Calculated properties

formula	space group	system	method	remark	unstable stacking fault energy (also relaxed sideways) [mJ/m²]
Ir3Ta	Pm-3m	slip by 1/2[1-10] on (111), between atomic planes 2.25 Å apart	LDA on r2SCAN geometries	not checked against measurements	1478